Calculated properties

formula  symmetry  system  method  remark  result
sub-surface interstitial hydrogen below tetragonal MoSi<sub>2</sub>(110) with Mo/Si termination  -  1.9 hydrogen atoms per nm², in the most stable of the sites lying up to 2.15 Å under the surface  r2SCAN+rVV10 on rescaled rev-vdW-DF2 geometries  the same calculation in rev-vdW-DF2 missed its lab check on pure metals  dissociative absorption energy of gaseous H<sub>2</sub> per H atom (negative for exothermic uptake) 0.88 eV; energy relative to the H adatom 1.18 eV
elementary step cyclo[CCH(O)CH<sub>2</sub>CH<sub>2</sub>CCHCHCH<sub>2</sub>]* → cyclo[CCH(O)CH<sub>2</sub>CH<sub>2</sub>CCHCHCH]* + H* on the Rh(100) surface  -  -  RPBE//rev-vdW-DF2  -  E<sub>a</sub> from the adsorbed reactant 0.59 eV
non-crystalline HfO<sub>2</sub> carrying 6.7 OH per nm² of surface  -  C atom (in a molecule with no bond to the surface; bonded to H and 2 C; one of 2 alike) of intact adsorbed pyrrole, coverage = 0.84/nm2  r2SCAN ΔSCF on r2SCAN+rVV10 geometries  its lab check passed, but had no case like this; one small patch, and a learned potential made the glass  E<sub>B</sub>(C 1s) (adsorbate-free surface E<sub>vac</sub> = 0, calibrated to one experimental line) 289.08 eV
Si-terminated (021) surface of C49-TiSi<sub>2</sub> containing one Ru-on-Ti point defect at a depth of 4.2 Å  -  axes a < c < b  rev-vdW-DF2  this method missed its lab check on pure metals; the real surface would probably be partly covered by its own adatoms  reaction energy ΔE for host + Ru(s) → Ru-substituted host + Ti(s) 1.72 eV; impurity segregation energy, E(this site) − E(same site type 4.5 Å deep) -0.07 eV
gas-phase protolysis of cyclopentadienylindium(I) with CH<sub>3</sub>SH to In(CH<sub>3</sub>S) + CpH  -  -  transition-state theory with Eckart tunneling on PBE0-D3(BJ)//ωB97X-D3(BJ)  the same calculation in ωB97M-V missed its lab check on rates  log₁₀[k<sub>∞</sub>(100 °C)/(cm³ molec⁻¹ s⁻¹)] -19.2; log₁₀[k<sub>∞</sub>(200 °C)/(cm³ molec⁻¹ s⁻¹)] -18.0; log₁₀[k<sub>∞</sub>(300 °C)/(cm³ molec⁻¹ s⁻¹)] -17.2; log₁₀[k<sub>∞</sub>(400 °C)/(cm³ molec⁻¹ s⁻¹)] -16.6
adsorbed CH<sub>3</sub>C(CH<sub>2</sub>)NH on Hf/N-terminated HfN(100)  -  -  r2SCAN+rVV10//rev-vdW-DF2  the same calculation in rev-vdW-DF2 missed its lab check  formation energy referenced to gas-phase CH<sub>4</sub>, NH<sub>3</sub> and H<sub>2</sub> 1.35 eV
CH<sub>3</sub>N(CH<sub>2</sub>)CHCH(O)N(CH<sub>3</sub>)CH<sub>3</sub>(a) → CH<sub>3</sub>N(CH)CHCH(O)N(CH<sub>3</sub>)CH<sub>3</sub>(a) + H(a) on the Co(0001) facet  -  -  RPBE//rev-vdW-DF2  -  E<sub>a</sub> from the adsorbed reactant 0.45 eV
F-exchanged β-Si<sub>3</sub>N<sub>4</sub>(10-10) (initially 4.5 NH<sub>2</sub> and 4.5 NH per nm², 0.8 NH<sub>2</sub> per nm² replaced by F)  -  1.32 nm² surface cell  r2SCAN+rVV10  -  broken back-bond count per simulation cell 0
non-crystalline Al<sub>2</sub>O<sub>3</sub> carrying 7.2 fluorine atoms per nm² of surface  -  surface Al atom (bonded to F and 2 O, and to C of the adsorbate; 1.0 Å below the adsorbate-free surface's top heavy atom) beside intact adsorbed MgCp2, coverage = 0.90/nm2  r2SCAN+rVV10  one small patch, and a learned potential made the glass; the surface is metastable, as it has a lower form; partly dissociated, with a bond stretched by over 18%; a bond of the surface opens  length of the Al–F bond 1.72 angstrom; smallest bond length d(Al–O) 1.74 angstrom; d<sub>max</sub>(Al–O) 1.78 angstrom; Al(surface)-C(adsorbate) bond distance 2.03 angstrom
wurtzite BeO  P63mc  As on O's site, neutral, 1 unpaired electron, 1e20 defects/cm³  HSE06 (partly with r2SCAN force constants) + T-matrix and Boltzmann transport  the same calculation in r2SCAN missed its lab check; leaves out scattering by the defect's spin or reorientation; from a small supercell, whose images affect the defect strongly  mode-averaged phonon scattering rate at 3 THz due solely to defect-induced mass disorder 3.1 ns⁻¹; mode-averaged phonon scattering rate at 4 THz due solely to defect-induced mass disorder 15 ns⁻¹; mode-averaged phonon scattering rate at 6 THz due solely to defect-induced mass disorder 270 ns⁻¹; mode-averaged phonon scattering rate at 8 THz due solely to defect-induced mass disorder 160 ns⁻¹; mode-averaged phonon scattering rate at 12 THz due solely to defect-induced mass disorder 54 ns⁻¹; mode-averaged phonon scattering rate at 16 THz due solely to defect-induced mass disorder 75 ns⁻¹
zinc-blende ZnS  -  S-on-Zn antisite (S<sub>Zn</sub>), charge +2, Cs symmetry, atom: the defect's S, with 2 S as neighbours  r2SCAN  the structure may be metastable in r2SCAN; the ground state's spin is unsure; the defect has a further local mode, which wasn't calculated  ∠S–S–S 107 degrees
copper  Fm-3m, no. 225  free-standing (100) slab, 1.07 nm thick,, 6 atomic layers thick, top surface covered by an ordered chlorine overlayer at 7.8 atoms nm⁻², T = 300 K, current ∥ [011]  r2SCAN  not checked against measurements  ballistic-limit G/W (chemical potential shift Δμ = -0.2 eV) 11.9 G₀/nm; ballistic-limit G/W (chemical potential shift Δμ = -0.1 eV) 10.3 G₀/nm; ballistic-limit G/W (chemical potential shift Δμ = +0.1 eV) 10.3 G₀/nm; ballistic-limit G/W (chemical potential shift Δμ = +0.2 eV) 12.6 G₀/nm
amorphous In-Ga-Zn-O (In:Ga:Zn = 2:3:1)  -  Ga atom (bonded to 4 O; 2.31 Å from the defect) at an O vacancy with one H 5.5 Å away (charge +1; as H on metal; the missing O was bonded to 1 In and 2 Ga; the metals nearest to the vacant site are Ga at 1.8 Å, Ga at 2.1 Å, In at 2.3 Å, Ga at 2.8 Å and Ga at 3.3 Å)  r2SCAN  such values missed their lab check; a learned potential made the glass  ⁷¹Ga quadrupole coupling constant (C_Q) 13.7 MHz; asymmetry parameter η of the electric field gradient tensor 0.58
gas-phase protolytic ligand exchange between Al(CH<sub>3</sub>)<sub>2</sub>Cl and HN(CH<sub>3</sub>)<sub>2</sub> forming Al(N(CH<sub>3</sub>)<sub>2</sub>)(CH<sub>3</sub>)Cl and CH<sub>4</sub>  -  -  ωB97M-V//ωB97X-D3(BJ)  this method missed its lab check on activation energies  enthalpy barrier at 298 K with respect to the free reactants on the singlet potential energy surface 9.6 kJ/mol
elemental silicon  -  interstitial Ni atom neighboring substitutional Zn (Ni<sub>i</sub>–Zn<sub>Si</sub>), charge -1, spin 1/2, about Cs symmetry, nucleus: Si with 4 Si at 2.33 to 2.36 Å, 4.52 Å from the atom with the most spin, mean of 2 alike  r2SCAN on HSE06 geometries  the isotropic part lacks core polarization  isotropic part of the ²⁹Si hyperfine tensor -28.1 MHz; axial component b of the ²⁹Si hyperfine tensor (A∥ = a + 2b) -3.79 MHz
amorphous In-Ga-Zn-O (In:Ga:Zn = 1:3:2)  -  O atom (bonded to 2 In and 1 Ga; 3.01 Å from the defect) at interstitial H (charge -1; as H on metal; nearest metals Zn at 1.8 Å, In at 2.0 Å, Zn at 2.0 Å, Ga at 3.1 Å and Zn at 3.6 Å)  HSE06 on r2SCAN geometries  such values missed their lab check; a learned potential made the glass; usually not the lowest form at this charge; includes a lasting rearrangement of the glass  ¹⁷O QCC (C_Q) 5.19 MHz